* YNi6Al6 [Immm]: r²SCAN stiffness matrix element C44 58.4 GPa, stiffness matrix element C55 100 GPa, stiffness matrix element C66 66.7 GPa
* BaY4Si3O13 [P63]: HSE06 calculated smallest direct band-gap energy E_g,dir 6.24 eV, calculated energy gap including spin-orbit interaction 6.24 eV
* BaAgIn [Pnma]: r²SCAN closest Ag–In contact distance 2.90 Å, closest Ba–Ag contact distance 3.34 Å
* FeNi2 [C2/m]: r²SCAN closest Fe–Ni contact distance 2.46 Å, minimum Ni–Ni interatomic distance 2.46 Å
* SrCa2SnO [P4/mmm]: r²SCAN V_zz(Sr) -5.57 ×10²¹ V/m², electric field gradient asymmetry η at the strontium nucleus 0.00, magnitude of the Sr quadrupole coupling constant 41.1 MHz, highest zero-field quadrupole resonance frequency of the Sr nuclei 6.84 MHz, V_zz(Ca) -3.18 ×10²¹ V/m², electric field gradient asymmetry η at the calcium nucleus 0.02
* NaCl-type neptunium monoselenide: r2SCAN+rVV10 density 10.3 g/cm³
* AcMnO2S [Cmcm]: r²SCAN T_MF 326 K, Weiss constant θ -373 K, spin-wave bandwidth 41 meV, maximum spin-wave velocity 16 km/s
* Nb2MnFe3 [R-3m]: r²SCAN G-modulus 93.2 GPa, elastic modulus (E) 234 GPa, Poisson's ratio 0.26, density 8.23 g/cm³, bulk modulus (K) 161 GPa, universal anisotropic index 0.13